Simulation summary

compound  symmetry  system  functional  remark  result
water-induced Si–C bond rupture in a low-κ organosilicate modeled as a Si(CH3)3-CH3 cluster in aqueous solution  -  3 further explicit waters, in pure water, dissociative path  ωB97M-V/C-PCM//B3LYP-D4  this method missed its lab check; the change with temperature is unreliable  log10 of the reaction rate per bond in 1/s from the Eyring equation for pure water at 80 °C -22.4; log10 of the reaction rate per bond in 1/s from the Eyring equation for pure water at 160 °C -17.1
silicon(IV) oxide  No. 152  α-quartz structure, in compression along [0001], other stresses relaxed  HSE06 on r²SCAN geometries  past the first instability in r2SCAN; on a coarse k-mesh that may miss the band edges  Eg at the highest stress reached with r2SCAN 7.02 eV
an intermediate of the gas-phase silylation Rh(C2H4)2(acac) + Si2H6 → Rh(C2H4)2(SiH3) + SiH3OC(CH3)(CHC(CH3)(O))  -  singlet, whose only reacting bonds are the old Rh-O and the new Rh-Si; acac: acetylacetonate  ωB97X-D3(BJ)  -  length of the Rh–O bond that is cleaved in the reaction 2.05 Å; Mayer bond index of the Rh-O bond that the reaction cleaves 0.82; internuclear distance R(Si-Si) of the bond that undergoes scission 2.95 Å; MBO(Si–Si), bond broken by the reaction 0.15; Rh–Si distance (bond formed in the reaction) 2.32 Å; Mayer bond order of the Rh–Si bond formed in the reaction 0.91
reaction Ru(EtCp)(dmpd)(g) + 28 N2O(g) → Ru(s) + 14 CO2(g) + 10 H2(g) + 28 N2(g)  -  dmpd: 2,4-dimethylpentadienyl  RPBE//rev-vdW-DF2  this method missed its lab check, putting depositions too far uphill  E_elec(products) − E_elec(reactants) -65.03 eV; thermodynamic driving force as ΔG of reaction at 200 °C, each gas at 1 bar -83.37 eV; thermodynamic driving force as ΔG of reaction at 300 °C, each gas at 1 bar -86.56 eV; thermodynamic driving force as ΔG of reaction at 400 °C, each gas at 1 bar -89.82 eV
Si0.5Ge0.5(100)-(2×1):H (one H bonded to each dimer atom)  -  band of the bend of SiH bonded to two Ge and Si (2 modes per cell) at the reacting site before the step Si-H* + MoO2Cl2 → Si-MoO2Cl* + HCl, 1.2 nm² cell  rev-vdW-DF2  one random arrangement of the alloy  ω_harm (intensity-weighted mean) 581 cm-1
dissociation of MnOCl2 into MnCl2 and O in the gas phase  -  -  B2GP-PLYP-D3(BJ)//ωB97X-D3(BJ)  not checked against measurements; spin-contaminated  bond dissociation energy (BDE) at 0 K 1.59 eV
(2×1)-reconstructed Si(100) carrying one H on every dimer atom  -  etch step (*Si)SiCl3 + Cl(g) → *Si• + SiCl4(g) (Cl• breaking the last Si-Si back bond; once the site has reacted with 2 HCl), 1.18 nm² cell  RPBE//r²SCAN+rVV10  not checked against measurements; without the halogen atom's spin-orbit coupling  reaction energy ΔE = E(separated products) − E(separated reactants) -3.11 eV
amorphous mixed oxide of indium, gallium and zinc in the atomic proportions 3:1:1  -  42 In atoms, defect-free, quenched sample 2  DFT-r2SCAN  not checked against measurements; a learned potential made the glass  initial-state In 1s core-level shift (CLS) from the mean binding energy of all In sites, averaged over the 15 with 5 O nearest neighbours 0.10 eV; initial-state In 1s core-level shift (CLS) from the mean binding energy of all In sites, averaged over the 25 with 6 O nearest neighbours -0.09 eV
a free-standing (100) film of 6 cation layers cut from cubic (fluorite, Fm-3m) CeO2  -  with 4 H2O taken up on each face per 29 Å² cell  one-shot HSE06 on r²SCAN+rVV10 orbitals and geometries  not checked against measurements; some molecules are loosely bound and turn easily; sensitive to the arrangement of H  ΔIP vs. bare film (bulk VBM reference, mean of both surfaces) -0.27 eV
sodium–niobium neutral-atom pair in isolation  -  lowest electronic state found, spin-unrestricted  scalar-relativistic PBE0  unlike r2SCAN's  net number of unpaired electrons at 0.2 Å 0.00; net number of unpaired electrons at 1.1 Å 0.00; net number of unpaired electrons at 2 Å 4; net number of unpaired electrons at 2.2 Å 4; net number of unpaired electrons at 2.4 Å 4
wurtzite ZnO with Mg on 16.7% of the cation sites  -  stress-free, one quasi-random Zn40Mg8O48 cell  DFT-r2SCAN  not checked against measurements  a-axis length 3.241 Å; c-axis length 5.194 Å
one Pt atom on free-standing monolayer 1T-TiS2 with two S vacancies, one in each face and as close as they can be  -  at the transition state for passing through  r²SCAN+rVV10  -  distance from the sheet's mid-plane 0.86 Å; net Bader charge of Pt -0.47 e; Hirshfeld magnetic moment of Pt 0.22 μ_B; total spin moment of the cell 1.99 μ_B; shortest Pt-Ti distance 2.45 Å; shortest Pt-S distance 2.49 Å
the gas-phase reaction InCl2(NHiPr) → InCl2(NH2) + propene  -  -  PBE0-D3(BJ)  not checked against measurements  molar enthalpy of reaction, Δ_rH_m, at 298 K 77.2 kJ mol⁻¹; ΔS_rxn at 298 K and 1 bar 180 J/(mol K)
amorphous mixed oxide of indium, gallium and zinc in the atomic proportions 10:1:1  -  metal atom (of those within 4 Å) whose 1s level changes most at interstitial H (charge +1)  r²SCAN ΔSCF  not checked against measurements; a learned potential made the glass; some sites aren't minima in HSE06; some sites include a lasting rearrangement of the glass  In 3d binding energy shift scatter (1σ, 10 sites where the selected atom is In) 0.26 eV
metathesis reaction WOF4 + BH3 → WH(O)F3 + BH2F in the gas phase  -  -  PW6B95-D3(BJ)//ωB97X-D3(BJ)  not checked against measurements  relative enthalpy ΔH of the singlet TS in step 2 of 2 at 298 K (separated reactants as zero) -35.0 kJ mol⁻¹
gas-phase silylation reaction HfF4 + SiH4 → Hf(SiH3)F3 + HF  -  -  r²SCAN-D4//ωB97X-D3(BJ)  not checked against measurements  H(products) − H(reactants) at 298 K 224.5 kJ mol⁻¹
amorphous In-Ga-O with In:Ga = 2:1  -  Ga atom (bonded to 5 O at 1.86 to 2.00 Å), defect-free, quenched sample 2  DFT-r2SCAN  such values missed their lab check; a learned potential made the glass  ⁷¹Ga NMR quadrupolar coupling parameter C_Q 9.1 MHz; electric-field-gradient (EFG) asymmetry η 0.54
the aqueous equilibrium [Pt(NH3)(H2O)3]²⁺ + NH3 ⇌ [Pt(NH3)2(H2O)2]²⁺ + H2O  -  -  LC-ωPBE-D3(BJ)/SMD//B3LYP-D4 with no outer waters  the same calculation in ωB97M-V/SMD missed its lab check; the method's mean absolute error on like measurements is 8.8 log units  log10 of the stability constant at 25 °C 16.4
non-crystalline Al2O3 with 7.2 surface OH groups per square nanometer  -  reaction BuPO3H2 → O2P(OH)Bu* + H* (by O-H scission; BuPO3H2 = butylphosphonic acid), 1.11 nm² cell, gas at 10 Pa  transition-state theory on optB88-vdW//r²SCAN+rVV10  r2SCAN+rVV10 missed its lab check on sticking probabilities; one patch of a glass that a learned potential made; other bonds change too; the product can fall back, so it assumes a further step that takes 1 s; the slab has a lower form; with estimated vibrations  log10 of the net rate per site in s⁻¹ at 150 °C, for this reaction in the absence of competing ones -1.7; log10 of the net rate per site in s⁻¹ at 250 °C, for this reaction in the absence of competing ones -1.0; log10 of the net rate per site in s⁻¹ at 350 °C, for this reaction in the absence of competing ones -0.5; log10 of the net rate per site in s⁻¹ at 450 °C, for this reaction in the absence of competing ones -0.4
amorphous mixed oxide of indium, gallium and zinc in the atomic proportions 4:2:3  -  Zn atom (bonded to 4 O at 1.89 to 2.00 Å), defect-free, quenched sample 4  HSE06 on r²SCAN geometries  such values missed their lab check; a learned potential made the glass  electric quadrupole interaction constant C_Q(⁶⁷Zn) 36.7 MHz
O vacancy in the vicinity of the a-Al2O3/a-HfO2 interface  -  1.0 Å into the amorphous Al2O3 from interface 2, at a site bonded to 2 Al + 1 Hf  DFT-HSE06  one site in one model  net spin magnetic moment in charge state +1 1 μ_B; smallest Al-Al interatomic distance across the vacant site (charge state +1) 3.17 Å; Hirshfeld spin population of the most spin-polarized atom, Hf, charge state +1 0.32 μ_B
entrance-channel complex for gas-phase formation of SiH2BrSiBr3 from SiBr4 and SiH2 by insertion  -  singlet  PW6B95-D3(BJ)//ωB97X-D3(BJ)  not checked against measurements  relative enthalpy at 298 K (vs. separated reactants) -38.2 kJ mol⁻¹
covellite CuS  P63/mmc  r2SCAN structure  PBEsol + Boltzmann transport with a constant mean free path  not checked against measurements  Δρ⊥/ρ0 (orbital, averaged over three axes, Bλ = 100 T·nm) 0.74 %; Δρ⊥/ρ0 (orbital, averaged over three axes, Bλ = 1000 T·nm) 27 %; three-axis-averaged longitudinal orbital magnetoresistance at Bλ = 100 T·nm 0.48 %; three-axis-averaged longitudinal orbital magnetoresistance at Bλ = 1000 T·nm 5.2 %
aqueous ligand substitution [NbOF2(OH)2(H2O)]⁻ + HF → [NbOF3(OH)(H2O)]⁻ + H2O  -  -  ωB97M-V/SMD//B3LYP-D4 with no outer waters  not checked against measurements, and ωB97M-V/SMD's mean absolute error on binding constants is 8.1 log units  log10 equilibrium constant (25 °C) 10.5; ΔrG° at 25 °C -59.8 kJ mol⁻¹
low-k OSG hydrolysis in water with H3PO4 assisting (cluster Si(CH3)2(OH)-OSi(OH)3, Si-O bond broken)  -  3 further explicit waters, etchant at 1 mol/L, associative path  B3LYP-D4/C-PCM  this method missed its lab check  rise in G at 25 °C evaluated between the same two points as the ωB97M-V barrier 93.9 kJ mol⁻¹
P-for-Ru substitution at the Σ5 (310)[001] symmetric tilt grain boundary in RuAl of CsCl type  -  substituting on the most open Ru site, one solute atom per 0.84 nm²  DFT-r2SCAN  not checked against measurements  bulk-to-segregation-site energy difference for the solute, substitutional in bulk RuAl as reference (negative = exothermic segregation) -2.39 eV
bare (110) face of InP  -  surface P atom (bonded to 3 In, and to Hf of the adsorbate; 0.4 Å below the adsorbate-free surface's top heavy atom) beside intact adsorbed HfCl4, coverage 0.68 per nm²  r²SCAN on r²SCAN+rVV10 geometries  -  Bader charge on P in the ground state -1.08 e; Bader charge on P in the core-hole state, including the charge of the hole -1.03 e
step-free, uncovered PtSi(010) surface (MnP prototype)  -  primitive surface cell  PBEsol + Boltzmann transport  the same calculation in r2SCAN missed its lab check on pure metals  non-specularity 1 − p of electron scattering (0 if specular) 0.283; resistivity increase due to surface scattering times film thickness, per surface, for thick films, averaged over the direction of current flow 8.47 μΩ cm nm; resistivity size-effect coefficient per surface, Δρ × t, thick-film limit, transport along [100] 10.78 μΩ cm nm; resistivity size-effect coefficient per surface, Δρ × t, thick-film limit, transport along [001] 6.18 μΩ cm nm; fraction of drift momentum lost in electron scattering, 1 - p, before relaxation (0 if specular) 0.280; resistivity size-effect coefficient per surface, Δρ × t, thick-film limit, diffuse limit (p = 0) 29.93 μΩ cm nm
amorphous In-Ga-O with In:Ga = 1:1  -  O atom (bonded to 2 In and 1 Ga; to 2 In and 2 Ga without the defect; 3.36 Å from the defect) at interstitial H (charge -1; as a hydroxyl; nearest metals Ga at 2.4 Å, Ga at 2.5 Å, Ga at 2.5 Å, Ga at 2.8 Å and In at 2.9 Å)  HSE06 on r²SCAN geometries  such values missed their lab check; a learned potential made the glass; it may ionize in a larger cell; metals trap two of the electrons, and in HSE06 such forms are almost never as stable as charge +1; includes a lasting rearrangement of the glass  ¹⁷O NMR quadrupolar coupling parameter C_Q 4.00 MHz
clean Ta(110)  -  reaction HfCl4 → HfCl2* + Cl* + Cl* (in which further bonds part too), 1.23 nm² cell  r²SCAN+rVV10  -  dTS(Hf–Cl) of the bond cleaved in the reaction 3.87 Å; lower bound on the magnitude of the imaginary vibrational frequency at the transition state 46 cm-1; ZPE contribution to the energy of the transition state measured from the separated reactants 0.01 eV
gas-phase reaction TiCl3(OiPr) → TiHCl3 + Me2CO  -  -  ωB97M-V//PBE0-D3(BJ)  not checked against measurements; the saddle lies below the separated products; a structure keeps a stray imaginary mode  single-step barrier height in enthalpy at 298 K 195.4 kJ mol⁻¹; one-step free-energy barrier, ΔG‡, at T = 298 K and p = 1 bar 194 kJ mol⁻¹; one-step free-energy barrier, ΔG‡, at T = 500 K and p = 1 bar 194 kJ mol⁻¹; one-step free-energy barrier, ΔG‡, at T = 700 K and p = 1 bar 194 kJ mol⁻¹
aqueous conversion of [Ce(C4H4O6)(H2O)6]⁺ (dodecahedral, doublet, ligand bound by 2 carboxyl O, protonated at alcohol O ×2) to [Ce(C4H4O6)(H2O)7]⁺ (capped square antiprismatic, doublet, ligand bound by 2 carboxyl O, protonated at alcohol O ×2)  -  balanced by liquid water; ligand, in any protonation state: L-tartrate  ωB97M-V/SMD//B3LYP-D4 with 12 explicit outer waters and a learned potential's vibrations  not checked against measurements; unsure by about 10 kJ/mol  standard Gibbs free energy change at 25 °C 2.0 kJ mol⁻¹